First-principles data

1. Sc3V11C12 (scandium vanadium carbide) in P-1, hydrogen at an interstitial site (H_i): r²SCAN binding energy of one added H atom 0.46 eV, volume that one added H atom takes up 0.6 Å³, change of the cell's net moment with one H atom added 0.00 μB
2. Ta3WSi4As4 in P4mm, interstitial H: LDA binding energy of one added H atom -1.00 eV, volume that one added H atom takes up 6.3 Å³, change of the cell's net moment with one H atom added 0.00 μB
3. Ti36N43 (titanium nitride) in R3, hydrogen at an interstitial site (H_i): r²SCAN binding energy of one added H atom 1.07 eV, volume that one added H atom takes up -1.1 Å³, change of the cell's net moment with one H atom added 0.00 μB
4. intermetallic TiAl2 in I41/amd, hydrogen at an interstitial site (H_i): r²SCAN binding energy of one added H atom -0.26 eV, volume that one added H atom takes up 1.6 Å³, change of the cell's net moment with one H atom added 0.00 μB
5. Zn5InTe6 (zinc indium telluride) in R3m, hydrogen at an interstitial site (H_i): r²SCAN binding energy of one added H atom -0.14 eV, volume that one added H atom takes up 12.1 Å³, change of the cell's net moment with one H atom added 0.00 μB
6. Ni9Pt2Sb in P-3m1, interstitial H: r²SCAN (remark: in a cell of 12 atoms) binding energy of one added H atom -0.04 eV, volume that one added H atom takes up 1.4 Å³
7. rocksalt ScP, hydrogen at an interstitial site (H_i): r²SCAN+rVV10 binding energy of one added H atom -0.73 eV, volume that one added H atom takes up 1.2 Å³, change of the cell's net moment with one H atom added 0.00 μB
8. Zr3Ru3SiP2 in P-62m, hydrogen at an interstitial site (H_i): r²SCAN binding energy of one added H atom -0.49 eV, volume that one added H atom takes up 2.1 Å³, change of the cell's net moment with one H atom added 0.00 μB
9. beta-WB in Cmcm, interstitial H: r²SCAN binding energy of one added H atom -1.76 eV, volume that one added H atom takes up 2.6 Å³, change of the cell's net moment with one H atom added 0.00 μB
10. Ba6Mg20In3 in Imm2, interstitial H: r²SCAN binding energy of one added H atom 0.93 eV, volume that one added H atom takes up -10.3 Å³, change of the cell's net moment with one H atom added -0.93 μB
11. Ni4Pt7 in P-1, interstitial H: r²SCAN binding energy of one added H atom -0.38 eV, volume that one added H atom takes up 2.9 Å³, change of the cell's net moment with one H atom added -0.66 μB, net moment lost on adding one H atom 0.66 μB
12. intermetallic Ni6RuZn in P4/mmm, hydrogen at an interstitial site (H_i): r²SCAN binding energy of one added H atom -0.08 eV, volume that one added H atom takes up 1.9 Å³, change of the cell's net moment with one H atom added -0.34 μB, net moment lost on adding one H atom 0.34 μB
13. intermetallic Th10Pt8Sn5 in P4/mbm, hydrogen at an interstitial site (H_i): r²SCAN binding energy of one added H atom 0.62 eV, volume that one added H atom takes up 0.0 Å³, change of the cell's net moment with one H atom added 0.00 μB
14. WN2 (tungsten nitride) in P-6m2, hydrogen at an interstitial site (H_i): r²SCAN (remark: may include the filling of a band) binding energy of one added H atom -2.42 eV
15. YSc12Zr6Pt45 in R3m, interstitial H: r²SCAN binding energy of one added H atom 1.11 eV, volume that one added H atom takes up 1.4 Å³, change of the cell's net moment with one H atom added -0.97 μB
16. MgCd2BeTe4 in I-4, interstitial H: PBEsol (remark: may include the filling of a band) binding energy of one added H atom -1.53 eV
17. HfCu4Si2 (hafnium copper silicide) in P42/mnm, hydrogen at an interstitial site (H_i): r²SCAN binding energy of one added H atom -0.57 eV, volume that one added H atom takes up 2.0 Å³, change of the cell's net moment with one H atom added 0.00 μB
18. Zr3Ir3SiB2 in P-62m, hydrogen at an interstitial site (H_i): r²SCAN binding energy of one added H atom -0.14 eV, volume that one added H atom takes up 2.0 Å³, change of the cell's net moment with one H atom added 0.00 μB
19. AgInTe2 in P-4m2, interstitial H: r²SCAN+rVV10 (remark: in a cell of 8 atoms, may include the filling of a band) binding energy of one added H atom -1.38 eV
20. YScMg14 in P4/mmm, interstitial H: r²SCAN binding energy of one added H atom 0.27 eV, volume that one added H atom takes up 3.6 Å³, change of the cell's net moment with one H atom added 0.00 μB
21. ZrTaC2 in R-3m, interstitial H: r²SCAN (remark: in a cell of 12 atoms) binding energy of one added H atom -1.40 eV, volume that one added H atom takes up 2.8 Å³
22. MoN2 (molybdenum nitride) in P-6m2, hydrogen at an interstitial site (H_i): r²SCAN (remark: may include the filling of a band) binding energy of one added H atom -2.84 eV
23. Ca3Pd15Bi2 in P63/mmc, interstitial H: r²SCAN binding energy of one added H atom 0.79 eV, volume that one added H atom takes up 2.9 Å³
24. intermetallic IrAu15Al32 in Im-3m, hydrogen at an interstitial site (H_i): r²SCAN binding energy of one added H atom -0.24 eV, volume that one added H atom takes up 2.1 Å³, change of the cell's net moment with one H atom added 0.00 μB
25. Hf2B2O7 in P-1, hydrogen at an interstitial site (H_i): r²SCAN binding energy of one added H atom -2.13 eV, volume that one added H atom takes up 3.5 Å³, change of the cell's net moment with one H atom added 1 μB
26. CaSc7In8Te16 (calcium scandium indium telluride) in C2/m, hydrogen at an interstitial site (H_i): r²SCAN binding energy of one added H atom -1.29 eV, volume that one added H atom takes up -9.0 Å³, change of the cell's net moment with one H atom added 0.00 μB
27. chalcopyrite CuInTe2, hydrogen at an interstitial site (H_i): r²SCAN+rVV10 (remark: in a cell of 8 atoms) binding energy of one added H atom -1.33 eV, volume that one added H atom takes up -1.6 Å³
28. intermetallic Ca6MgCu22 in R3m, hydrogen at an interstitial site (H_i): r²SCAN (remark: in a cell of 29 atoms) binding energy of one added H atom 1.11 eV, volume that one added H atom takes up -5.9 Å³
29. perovskite CaHfO3, hydrogen at an interstitial site (H_i): r²SCAN binding energy of one added H atom -2.93 eV, volume that one added H atom takes up 2.9 Å³, change of the cell's net moment with one H atom added 1 μB
30. Rh3Ga4 in P4/mmm, interstitial H: BEEF-vdW binding energy of one added H atom -0.58 eV, volume that one added H atom takes up 1.7 Å³, change of the cell's net moment with one H atom added 0.00 μB
31. intermetallic Li2MgAl20 in Cmmm, hydrogen at an interstitial site (H_i): r²SCAN binding energy of one added H atom -0.59 eV, volume that one added H atom takes up 3.8 Å³, change of the cell's net moment with one H atom added 0.00 μB
32. intermetallic Zr2InSn3 in C2, hydrogen at an interstitial site (H_i): r²SCAN binding energy of one added H atom 0.10 eV, volume that one added H atom takes up 2.8 Å³, change of the cell's net moment with one H atom added 0.00 μB